Simulation summary

Crystal & Symmetry & Case & Theory & Result \\
\hline
cubic Bi11Fe12K4NaO38 & F-43m, #216 & - & HSE06+D3 & net spin moment 0.0 μB per atom \\
RuRhInSb4 & P21/c & - & r²SCAN+rVV10 & formation energy -0.3 eV atom⁻¹ \\
trigonal BiO6RuSr & P312, #149 & - & HSE06 & calculated direct band gap 2.23 eV \\
Na3Y2TiSe6 & P-3m1 & double counting: fixed, bands: pbesol, kelvin: 600 & PBEsol+DMFT at 600 K with a fixed double counting, paramagnetic & band gap of the paramagnetic state from DMFT 0.0 eV; mass enhancement m*/m from DFT+DMFT 2.73; DMFT Sommerfeld coefficient per mole of formula units 51.3 mJ/(mol K²); maximum persistent local magnetic moment along one axis in the paramagnetic state (DMFT) 0.96 Bohr magnetons; largest DMFT instantaneous on-site magnetic moment (z component) 1.57 Bohr magnetons \\